First-principles data

When CaRuGe (space group P4/nmm) is calculated with PBEsol, the αK_T (PBEsol, 300 K) is 1.76 MPa/K. When Cs2Nb3Tc3S6 (space group #6) is calculated with PBEsol, the αK_T (PBEsol, 300 K) is 1.55 MPa/K. When Sc2Hf5O13 (space group P1) is calculated with PBEsol, the αK_T (PBEsol, 300 K) is 5.51 MPa/K. When KRh2GeP (space group #62) is calculated with PBEsol, the αK_T (PBEsol, 300 K) is 1.82 MPa/K. We ran PBEsol on Li4Mg3HgAs4 (space group #215) and found that its αK_T (PBEsol, 300 K) is 2.48 MPa/K. When CoNiBe2 (space group #225) is calculated with PBEsol, the αK_T (PBEsol, 300 K) is 5.68 MPa/K. We ran PBEsol on BaRh3O6 (space group #63) and found that its αK_T (PBEsol, 300 K) is 1.72 MPa/K. We ran PBEsol on RbNaSiF6 (space group #216) and found that its αK_T (PBEsol, 300 K) is 3.12 MPa/K.